Simulation summary

C26H18Se2 [P-1] (pressurized to 2 GPa) was studied in HSE06+D3(BJ) (remark: doubtful: the cell isn't fully relaxed), where its conduction-band effective mass equals 5.25 m_e.
Ag3PSe4 [Pmn2_1] ((100) in-plane biaxial strain of +0.8%) was studied in DFT (PBEsol), where its conduction-band effective mass equals 0.13 m_e.
CsNa2TaTeSe3 [Cm] was studied in DFT (r2SCAN), where its conduction-band effective mass equals 0.99 m_e.
AlSbSiS [P3m1] was studied in rev-vdW-DF2 (remark: doubtful), where its conduction-band effective mass equals 0.22 m_e.